formula; symmetry; system; functional; remark; result
cuprous oxide; Pn-3m; point defect Mn_i; HSE06 hybrid DFT; the guest may have taken a host atom's site; "shortest Mn–O bond length, q = +1 1.90 Å; shortest Mn–O bond length, q = 0 1.95 Å"
C-type scandium oxide; -; point defect Mn_Sc, on the 8a site with 6 O neighbours at a mean 2.12 Å; HSE06 hybrid DFT; this charge state isn't settled; "shortest Mn–O bond length, q = +4 1.88 Å; Mn dopant offset from the lattice site at q = +4 0.08 Å; shortest Mn–O bond length, q = +1 1.94 Å; Mn dopant offset from the lattice site at q = +1 0.00 Å; shortest Mn–O bond length, q = 0 1.98 Å; Mn dopant offset from the lattice site at q = 0 0.00 Å"
Aurivillius-phase strontium bismuth tantalate; Cmc21; point defect Mn_Bi; HSE06 hybrid DFT; -; "shortest Mn–O bond length, q = +4 1.53 Å; Mn dopant offset from the lattice site at q = +4 0.94 Å; shortest Mn–O bond length, q = +3 1.53 Å; Mn dopant offset from the lattice site at q = +3 0.89 Å; shortest Mn–O bond length, q = +1 1.80 Å; Mn dopant offset from the lattice site at q = +1 1.71 Å"